Rb2ZrCl6 (rubidium zirconium chloride) (I4/m) by r2SCAN meta-GGA → bulk modulus 13 GPa
Mo2CrPdN (molybdenum chromium palladium nitride) (P4/mmm) by DFT (PBEsol) → magnetic moment 0.08 μB/atom